Formula & Symmetry & Case & Theory & Work function φ [eV] \\
\hline
tetragonal CaNi4Si2 & P4_2/mnm & (001) surface plane, 9.0 Å film & r2SCAN & 3.94 \\
Th2Ge & - & (101)-cut slab, about 12 Å thick & r2SCAN & 3.01 \\